First-principles data

We ran r2SCAN on an ordered alloy with Re on 1 of 16 W sites in tungsten (W) (Im-3m, cubic) (W15Re (Pm-3m), neutral cell) (remark: good to about 1 Å³) and found that its volume difference from the pure host crystal per rhenium atom is -1.2 Å³.